Calculated properties

Compound; Space group; System; Method; Remark; Isotropic ⁴⁵Sc hyperfine coupling constant A_iso [MHz]; Anisotropic hyperfine constant b of ⁴⁵Sc (A∥ = a + 2b) [MHz]
wurtzite GaN; P63mc; Fe on Ga's site next to Sc on Ga's site, charge 0, spin 5/2, about C1 symmetry, nucleus: Sc with 4 N at 2.05 to 2.07 Å, part of the defect, 3.21 Å from the atom with the most spin; PBEsol on HSE06 geometries; transition-metal guests' couplings missed their lab check; 5.45; -0.69